[PET-OMAD-S (machine-learned potential)] Pt2SeS (space group Fmmm): Voigt–Reuss–Hill shear modulus = 22.71 GPa, Young's modulus (Voigt–Reuss–Hill average) = 64.07 GPa, Γ-point frequency of the computational cell's topmost phonon branch = 395.8 cm-1, isotropic Poisson ratio (VRH) = 0.410, longitudinal acoustic velocity (polycrystalline average) = 3.769 km s⁻¹, shear sound speed (polycrystalline) = 1.469 km s⁻¹